formula, case, method, mean Bader charge on Sc atoms [e], mean Bader charge on Hf atoms [e], mean Bader charge on O atoms [e]
polar orthorhombic (Pca21) HfO2 with Sc on 6.25% of the cation sites and compensating vacancies on 1.56% of the O sites, "(111) film, εxx = εyy = -3%, single SQS cell (Hf30Sc2O63)", r²SCAN+rVV10, 2.10, 2.72, -1.36